{"compound": "Sr2Ag2SeSF2", "space_group": "Pmma", "method": "r2SCAN+rVV10", "compression modulus [GPa]": 65}
{"compound": "cubic Ta4Ir2N", "space_group": "Fd-3m", "method": "r2SCAN", "total magnetic moment per atom [μ_B/atom]": 0.00}
{"compound": "rhombohedral Cs2PbW3O12", "space_group": "R32", "method": "HSE06", "computed VBM–CBM gap [eV]": 3.94}
{"compound": "Pb3HfO8", "space_group": "P2", "method": "HSE06", "computed minimum direct energy gap [eV]": 1.96, "computed band gap with SOC [eV]": 1.86, "mass density [g/cc]": 9.75, "formation energy ΔEcp relative to the most competing phases [meV atom⁻¹]": 28}
{"compound": "(102)-oriented tetragonal Fe2Pt surface", "space_group": "I4/mmm", "method": "r2SCAN", "workfunction [eV]": 4.51}
{"compound": "triclinic Lu5MgAl5SiO18", "space_group": "P-1", "method": "r2SCAN", "mass density [g/cc]": 7.72, "formation energy ΔEcp relative to the most competing phases [meV atom⁻¹]": 60, "cohesion energy [eV/atom]": 6.71}
{"compound": "monoclinic PtAlF7", "space_group": "P21/c", "method": "HSE06", "computed minimum direct energy gap [eV]": 2.99}
{"compound": "trigonal Ti2CS2", "space_group": "P-3m1", "method": "r2SCAN", "total magnetic moment per atom [μ_B/atom]": 0.00}